DFT results

When B7NAs6 in R3, #146 is calculated with AK13, the hole mass (harmonic mean over directions) is 0.344 m_e.
When NaAlSn2O6 in R3, #146 is calculated with r2SCAN, the hole mass (harmonic mean over directions) is 3.137 m_e and the highest zone-centre vibration of the computed cell is 747.0 cm⁻¹.
We ran mTASK on Li6S2Se in I4/mmm, #139 (remark: doubtful) and found that its hole mass (harmonic mean over directions) is 0.878 m_e.
When ScAlTa2O8 in P2/m is calculated with r2SCAN, the hole mass (harmonic mean over directions) is 1.869 m_e.
We ran PBEsol on Ag2ScAlO4 in P-3m1 (1 + 1 superlattice) (remark: doubtful) and found that its hole mass (harmonic mean over directions) is 0.719 m_e.
We ran r2SCAN+D4 on Mg2CdZnSe4 in P-4m2, #115 and found that its hole mass (harmonic mean over directions) is 0.438 m_e.
When MgGeSe2 in P63mc, #186 is calculated with rVV10, the hole mass (harmonic mean over directions) is 0.838 m_e, the shear modulus (Hill average) is 7.94 GPa, the Young's modulus (Hill average) is 22.21 GPa, the elastic constant C11 is 52.54 GPa and the elastic constant C12 is 37.47 GPa.
When Mg3ZrTi2N6 in C2/m, #12 is calculated with optB88-vdW, the hole mass (harmonic mean over directions) is 0.439 m_e and the energy of mixing from MgTiN2 and MgZrN2 in the R-3m structure is 21.07 meV/atom.
We ran r2SCAN on CsYIn2I2Br4 in P1, #1 (remark: doubtful) and found that its hole mass (harmonic mean over directions) is 1.023 m_e.
When Mg4Cl3FAt4 in I-42m, #121 is calculated with r2SCAN+D3(BJ), the hole mass (harmonic mean over directions) is 1.066 m_e.
We ran r2SCAN on AuCu2PS4 in I-42m, #121 and found that its hole mass (harmonic mean over directions) is 0.837 m_e.
When Ba5AsP7 in Cm, #8 is calculated with PBEsol, the hole mass (harmonic mean over directions) is 0.697 m_e, the shear modulus (Hill average) is 21.51 GPa, the Young's modulus (Hill average) is 54.82 GPa, the Poisson's ratio (Hill average) is 0.274 and the longitudinal speed of sound in a polycrystal is 4.015 km/s.
When BaMgZnSe3 in Cmcm, #63 is calculated with r2SCAN, the hole mass (harmonic mean over directions) is 0.513 m_e and the highest zone-centre vibration of the computed cell is 263.8 cm⁻¹.
We ran OFR2 on Rb2P3N3 in Fmmm, #69 (remark: doubtful) and found that its hole mass (harmonic mean over directions) is 0.482 m_e.
When silver cyanide in P6mm, #183 is calculated with PBEsol+D3(BJ), the hole mass (harmonic mean over directions) is 1.242 m_e.
When CsZn2GaSe4 in I222, #23 is calculated with TM, the hole mass (harmonic mean over directions) is 0.818 m_e.
We ran HISS on HgPb2I2Cl2 in Cm, #8 and found that its hole mass (harmonic mean over directions) is 0.658 m_e and its highest zone-centre vibration of the computed cell is 187.9 cm⁻¹.
We ran PBEsol on ordered MgS0.25Te0.75 in R3m, #160 and found that its hole mass (harmonic mean over directions) is 0.457 m_e.
We ran PBEsol on CsRbPb2Br6 in Pmn21, #31 and found that its hole mass (harmonic mean over directions) is 1.392 m_e, its shear modulus (Hill average) is 7.27 GPa, its Young's modulus (Hill average) is 18.86 GPa, its highest zone-centre vibration of the computed cell is 147.5 cm⁻¹, its energy of mixing from CsPbBr3 and RbPbBr3 in the Pnma structure is 0.035 meV/atom and its Poisson's ratio (Hill average) is 0.298.
When MgZn4Se3Te2 in R3m, #160 is calculated with N12, the hole mass (harmonic mean over directions) is 0.322 m_e.
When BaMgTe2 in R3m, #160 is calculated with LDA, the hole mass (harmonic mean over directions) is 0.251 m_e.
When MgScNO in Pmma, #51 is calculated with r2SCAN, the hole mass (harmonic mean over directions) is 0.571 m_e.
We ran PBEsol on Cs2TeI4 in I4/mmm, #139 and found that its hole mass (harmonic mean over directions) is 3.461 m_e, its shear modulus (Hill average) is 4.69 GPa, its Young's modulus (Hill average) is 11.68 GPa, its elastic constant C11 is 14.67 GPa and its elastic constant C12 is 4.32 GPa.
We ran r2SCAN+D3(BJ) on TiSnPtSe6 in Cm and found that its hole mass (harmonic mean over directions) is 0.444 m_e.
We ran PBEsol on LiCu2VS4 in P-42m, #111 (remark: doubtful) and found that its hole mass (harmonic mean over directions) is 0.814 m_e.
We ran r2SCAN+D3(BJ)-ATM on Sr4TiSnO8 in C2/m (remark: doubtful) and found that its hole mass (harmonic mean over directions) is 1.591 m_e.
When Sr2PtO4 in Cmmm, #65 is calculated with r2SCAN+D3(BJ)-ATM, the hole mass (harmonic mean over directions) is 1.465 m_e.
We ran AM05 on MgHgSiGeAs4 in I-4, #82 and found that its hole mass (harmonic mean over directions) is 0.074 m_e and its energy of mixing from MgHgSi2As4 and MgHgGe2As4 in the I-4 structure is -0.147 meV/atom.
When BaCa3Be2N4 in Amm2, #38 is calculated with PBEsol, the hole mass (harmonic mean over directions) is 0.633 m_e, the shear modulus (Hill average) is 27.47 GPa, the Young's modulus (Hill average) is 73.71 GPa, the highest zone-centre vibration of the computed cell is 1235 cm⁻¹, the energy of mixing from Ba2BeN2 and Ca2BeN2 in the I4/mmm structure is 89.17 meV/atom and the Poisson's ratio (Hill average) is 0.341.
When BaCaSe2O6 in R-3, #148 is calculated with r2SCAN, the hole mass (harmonic mean over directions) is 3.211 m_e.
We ran PBEsol on Ag3AuS2 in R32, #155 and found that its hole mass (harmonic mean over directions) is 0.824 m_e, its shear modulus (Hill average) is 5.97 GPa, its Young's modulus (Hill average) is 17.31 GPa, its elastic constant C11 is 81.35 GPa and its elastic constant C12 is 64.02 GPa.
When K3AuO2 in Ibam, #72 is calculated with PBEsol (remark: doubtful), the hole mass (harmonic mean over directions) is 6.424 m_e.